First-principles data

formula  space group  system  functional  calculated smallest valence-to-conduction band gap at the same k-point [eV]
C₄HN₅  P2₁/c  under an applied pressure of 4 GPa  HSE06+D3(BJ)  4.863